[HISS] VCdInBr6 in P312, on the lattice of InMnVBr6: theoretical band gap = 0.0 eV
[DFT-PBEsol] GaZnRhMg in F-43m: theoretical band gap = 0.0 eV
[HSE12s] AlZr2Ag in P4/mmm: theoretical band gap = 0.0 eV
[r2SCAN+D3(BJ)] Zr3S2Se4 in R3, at 1.5 GPa: theoretical band gap = 0.6 eV
[DFT-PBEsol] Y2SiS in P4/mmm, on the lattice of Y2SiSe: theoretical band gap = 0.0 eV
[HSE12] Mg5CaAs4 in P-3m1: theoretical band gap = 1.9 eV
[HSE12] AlNi6Hf in P-6m2, on the lattice of HfNi6Sn: theoretical band gap = 0.0 eV
[WC] Ni2GeSb in P-6m2: theoretical band gap = 0.0 eV
[DFT-HSE06] NbInO4 in Pnc2, -1.2% biaxial strain in the (001) plane: theoretical band gap = 5.0 eV
[HISS] Sc2AsSe in P63/mmc: theoretical band gap = 0.0 eV
[r2SCAN+D4] Sr2Sb2O7 in Imma, -1.6% biaxial strain in the (001) plane: theoretical band gap = 2.5 eV [measured: unstrained Sr2Sb2O7 (Imma): band gap 3.86 eV]
[DD-r2SCANH] NbKS2 in P63/mmc: theoretical band gap = 1.4 eV
[DFT-HSE06] Bi3GaAl2Rb3H3 in R3, +3% uniaxial strain along [1-100], other dimensions held: theoretical band gap = 0.6 eV
[r2SCAN+D3(BJ)-ATM] BiYCsH in P3m1, on the lattice of CsInBiH: theoretical band gap = 2.1 eV
[optPBE-vdW] Sc4Ag4Al3Ga in Imm2: theoretical band gap = 0.0 eV
[DFT-PBEsol] zinc-blende MgSe in F-43m, +2.25% biaxial strain in the (111) plane, other dimensions held: theoretical band gap = 2.3 eV [measured: unstrained MgSe (zincblende, F-43m): band gap 4.0 eV]
[DD-r2SCANH+SOC] Zn3BeSe4 in I-42m: theoretical band gap = 3.3 eV
[DFT-HSE06] SnZn3 in R-3m: theoretical band gap = 0.0 eV
[DFT-HSE06] YZrSnC in P-3m1: theoretical band gap = 0.0 eV
[r2SCAN+SOC] Zn3Au2CuPd6 in Cmmm, at 20 GPa: theoretical band gap = 0.0 eV
[r2SCAN0+SOC] Ag2SrSiS3Se in P1: theoretical band gap = 2.5 eV
[r2SCAN+D3(BJ)] ZnCu2SiSSe3 in Cm, +1.6% biaxial strain in the (001) plane, other dimensions held: theoretical band gap = 0.9 eV
[r2SCAN0] ZnCd4Se2Te3 in Imm2: theoretical band gap = 2.3 eV
[r2SCAN+rVV10] GaMn2Ta in P4/mmm: theoretical band gap = 0.0 eV
[TASK] CaAg2S2 in P-3m1, on the lattice of SrAg2S2: theoretical band gap = 2.0 eV
[rev-vdW-DF2] In3Nb2HfTi6 in Cmmm: theoretical band gap = 0.0 eV
[rMS-RPBEl] Mg2SeTe in R3m: theoretical band gap = 2.3 eV
[DFT-r2SCAN] GaRuMg in Pmmm, +0.8% biaxial strain in the (100) plane: theoretical band gap = 0.0 eV
[PBEsol+D3] ZnHg3S2Te2 in Pmm2, -1.2% biaxial strain in the (001) plane: theoretical band gap = 0.0 eV
[DFT-HSE06] PtCoF6 in R-3, -0.8% biaxial strain in the (10-10) plane (remark: doubtful: two programs disagree under PBEsol): theoretical band gap = 3.7 eV
[HISS] AuCuF6 in R-3: theoretical band gap = 1.1 eV
[PBEsol+SOC] SnIn in P-6m2: theoretical band gap = 0.0 eV [measured: SnIn (phase not stated): band gap 0 eV (a metal, no gap)]